Crystal; Space group; Case; Functional; Result
(112̄0)-oriented AlInO₃ surface; R3c; 7.8 Å film; DFT (PBE); "mean distance to the nearest neighbour 1.914 Å; distance between the film's outermost nuclei 7.105 Å; shortest distance between two atoms 1.811 Å"
(112̄0)-oriented ordered In₀.₅Ga₀.₅Sb surface; P3m1; 9.1 Å film; DFT (PBE); "mean distance to the nearest neighbour 2.724 Å; distance between the film's outermost nuclei 7.628 Å; shortest distance between two atoms 2.655 Å"
TiSnO4; I-4m2; (100) surface, 3.9 Å film; DFT (PBE); "mean distance to the nearest neighbour 1.914 Å; distance between the film's outermost nuclei 3.074 Å; shortest distance between two atoms 1.782 Å"
HfS3; P21/m; sheet, 3 layers; r2SCAN+D3(BJ); "mean distance to the nearest neighbour 2.321 Å; height between the outermost atoms 23.62 Å; mean spacing of the layers 8.884 Å"
VNi₂; -; (001)-cut slab, about 8 Å thick, with Pt for the outermost Ni; DFT (PBEsol); "mean distance to the nearest neighbour 2.445 Å; height between the outermost atoms 6.451 Å; distance from a replaced site to the nearest atom of the rest of the film 2.567 Å"
(112̄0)-oriented GaAl₄As₃Sb₂ surface; R3m; 6.3 Å film; DFT (PBE); "mean distance to the nearest neighbour 2.515 Å; distance between the film's outermost nuclei 4.988 Å; shortest distance between two atoms 2.449 Å"
(0 0 1)-oriented RuNiGeSi surface; P2₁; 9.3 Å film; DFT (PBEsol); "mean distance to the nearest neighbour 2.353 Å; distance between the film's outermost nuclei 8.451 Å; shortest distance between two atoms 2.285 Å"
(1 1 1)-oriented elemental barium surface; Fm3̄m; 7.1 Å film; DFT (r2SCAN); "mean distance to the nearest neighbour 4.397 Å; distance between the film's outermost nuclei 3.521 Å; shortest distance between two atoms 4.397 Å"